HSE06 predicts that intermetallic Cu7Cd (Fm-3m) has a theoretical band-gap energy of 0.00 eV.

HSE06 predicts that Sc6In2CN (P4/mmm) has a theoretical band-gap energy of 0.00 eV.

HSE06 predicts that zinc lead hydride (ZnPbH6) (R-3m) has a theoretical band-gap energy of 0.00 eV.

r2SCAN predicts that Al7PSb6 (I-4m2) has a theoretical band-gap energy of 1.16 eV.

TASK predicts that TeSe3O (P1) (at 1 GPa) has a theoretical band-gap energy of 1.45 eV.

mBJ gives indium gallium aluminum arsenide (InGaAl6As8) (Cm) a theoretical band-gap energy of 1.79 eV.

HSE06 gives intermetallic Re3Pt12Ni (P4/mmm) a theoretical band-gap energy of 0.00 eV.

r2SCAN gives niobium ruthenium platinum silicide (Nb4Ru3PtSi8) (I-42m) (on the lattice of Nb4Ni3PtSi8) a theoretical band-gap energy of 0.00 eV.

r2SCAN+D4 gives zinc-blende MgS a theoretical band-gap energy of 4.19 eV.

PBEsol predicts that Cs2Ba2STe2 (C2/m) (on the lattice of Cs2Pb2STe2) has a theoretical band-gap energy of 1.99 eV.

PBEsol gives sodium indium gallium telluride (Na2InGaTe4) (I-42m) a theoretical band-gap energy of 0.39 eV.

HISS gives intermetallic CuRhNi2Al2 (Amm2) a theoretical band-gap energy of 0.00 eV.

PBEsol+DMFT gives CoCu5Al (I4mm) a theoretical band-gap energy of 0.00 eV.

r2SCAN predicts that C10H6Cl2AuI4N2 (P-1) has a theoretical band-gap energy of 0.00 eV.

TM predicts that CrAu3 (Pm-3m) (+2% biaxial strain in the (001) plane, other dimensions held) has a theoretical band-gap energy of 0.00 eV.

When unstrained GeBi2Te4 (R-3m) is measured, the band gap is 0.18 eV. r2SCAN+rVV10 predicts that GeBi2Te4 (R-3m) (-3.6% uniaxial strain along [11-20], other dimensions held) has a theoretical band-gap energy of 0.59 eV.